Computed values

Formula, System, Theory, Remark, Result
amorphous GaZnO_x (Ga/Zn = 1/1), "Ga atom (bonded to 4 O; 3.12 Å from the defect) at an O vacancy holding one H (charge +1; as H on metal; the missing O was bonded to 1 Ga and 3 Zn; nearest metals Zn at 2.0 Å, Zn at 2.0 Å, Ga at 2.1 Å, Zn at 2.1 Å and Ga at 3.2 Å)", HSE06 on r²SCAN geometries, such values missed their lab check; a learned potential made the glass, ⁷¹Ga quadrupole coupling constant (C_Q) 19.7 MHz
amorphous InGaO_x (In/Ga = 1/2), "Ga atom (bonded to 4 O at 1.84 to 1.88 Å) (the higher in coupling of 2 such), defect-free quenched configuration #8", LAK on r²SCAN geometries, such values missed their lab check; a learned potential made the glass, ⁷¹Ga quadrupole coupling constant (C_Q) 7.3 MHz
Ga2O3 with an amorphous structure, "Ga atom (neighbours O at 1.90, 1.90, 1.93, 2.01 and 2.03 Å; nearest metal Ga at 2.86 Å; 3.57 Å from the defect) at an O vacancy (charge +2; the missing O was bonded to 3 Ga; nearest metals Ga at 1.4 Å, Ga at 2.0 Å, Ga at 2.3 Å, Ga at 2.7 Å and Ga at 3.3 Å)", HSE06 on r²SCAN geometries, such values missed their lab check; a learned potential made the glass, ⁷¹Ga quadrupole coupling constant (C_Q) -18.3 MHz; EFG asymmetry parameter η 0.87
amorphous GaZnO_x (Ga/Zn = 5/1), "Ga atom (bonded to 4 O at 1.80 to 1.89 Å) (the highest in coupling of 3 such), defect-free quenched configuration #5", r²SCAN with semicore states, such values missed their lab check; a learned potential made the glass, ⁷¹Ga quadrupole coupling constant (C_Q) -15.0 MHz
amorphous GaZnO_x (Ga/Zn = 2/1), "Ga atom (bonded to 4 O at 1.83 to 1.88 Å), defect-free quenched configuration #4", r²SCAN with semicore states, such values missed their lab check; a learned potential made the glass, ⁷¹Ga quadrupole coupling constant (C_Q) 6.9 MHz
amorphous InGaO_x (In/Ga = 1/5), "Ga atom (bonded to 4 O at 1.80 to 1.88 Å) (the lower in coupling of 2 such), defect-free quenched configuration #3", r²SCAN with semicore states, such values missed their lab check; a learned potential made the glass, ⁷¹Ga quadrupole coupling constant (C_Q) -14.8 MHz
amorphous In-Ga-Zn oxide (In:Ga:Zn = 1:4:1), "Ga atom (with a share of the trapped electrons; neighbours O at 1.96, 2.05, 2.05 and 2.16 Å; nearest metal Ga at 2.88 Å; 1.78 Å from the defect) at an O vacancy (charge 0; the missing O was bonded to 1 In and 2 Ga; nearest metals Ga at 1.8 Å, In at 1.8 Å, Ga at 2.6 Å, Ga at 3.3 Å and Ga at 3.3 Å)", LAK on r²SCAN geometries, such values missed their lab check; a learned potential made the glass, ⁷¹Ga quadrupole coupling constant (C_Q) -6.9 MHz; EFG asymmetry parameter η 0.70